DFT-r2SCAN run on potassium calcium aluminum hydride (K4CaAl2H12) in R-3m finished: density ρ = 1.70 g/cm^3, signed distance to the hull of all other phases (positive above) = 37 meV/atom, E_coh per atom = 2.48 eV/atom